HISS predicts that a (010)-oriented surface of Lu2S2Te [Immm] (thickness t = 5.2 Å) has an ionisation energy of 6.53 eV.
optB88-vdW predicts that a (010)-oriented surface of lithium tin bromide LiSnBr3 [P21/m] (thickness t = 4.3 Å) has an ionisation energy of 6.51 eV.